{"formula": "SnCuO2", "sg": "P4mm", "case": "2D sheet, 1-layer-thick film", "xc": "rVV10", "energy of cleavage [J/m^2]": 0.37}
{"formula": "HgZnSe2", "sg": "R3m", "case": "(11-20) facet, t_film = 6.2 Å", "xc": "PET-MAD-S 1.6 (machine-learned potential)", "surface energy [J/m^2]": 0.31}
{"formula": "Ti2Mo2CN", "sg": "Imm2", "xc": "GGA-PBEsol", "atomic volume [Å^3/atom]": 12.2}
{"formula": "Mg2Sn2As3", "sg": "R3m", "case": "Mg_Sn^{×} center (6-fold site), supercell of 28 atoms", "xc": "GGA-PBE", "average outward breathing displacement of the defect's nearest neighbours [Å]": -0.046, "maximum host-atom displacement [Å]": 0.178}
{"formula": "Al4In2P3As3", "sg": "Cm", "xc": "r2SCAN meta-GGA", "hole conductivity effective mass (directional harmonic mean) [mₑ]": 0.276, "energy of mixing ΔE_mix (reference states: In2PAs and Al2PAs, both in space group Cm) [meV per atom]": 16.82}
{"formula": "BaS2", "sg": "C2/c", "case": "(010) facet, t_film = 9.6 Å", "xc": "GGA-PBE", "electron affinity χ [eV]": 2.68}
{"formula": "wurtzite ZnO", "sg": "P63mc", "case": "(10-10) facet, t_film = 11.4 Å", "xc": "PW91", "remark": "doubtful: it includes the strain energy of another functional's geometry", "surface energy [J/m^2]": 0.86}
{"formula": "Sc2GaN3", "case": "(10-10) film, about 8 Å thick ({211} on the underlying cubic axes)", "xc": "GGA-PBE", "electron affinity χ [eV]": 3.36}
{"formula": "MgCd3Zn2Te6", "sg": "P3m1", "case": "V_Zn^{×} center (site 2 of 2), 36-site supercell, all Δμ = 0 relative to the elemental phases", "xc": "PET-OMat-S (machine-learned potential)", "ΔE_f [eV]": 2.12}
{"formula": "trigonal Te", "case": "(10-11) facet, t_film = 16.0 Å", "xc": "PET-OMat-S (machine-learned potential)", "surface energy [J/m^2]": 0.19}
{"formula": "Sn2GeSTe2", "sg": "P3m1", "case": "(11-20) surface, 6.3 Å film", "xc": "r2SCAN meta-GGA", "ionisation energy [eV]": 4.56}
{"formula": "PdTa2S4Te2", "sg": "Cm", "xc": "PBE+D3(BJ)", "atomic volume [Å^3/atom]": 20.9}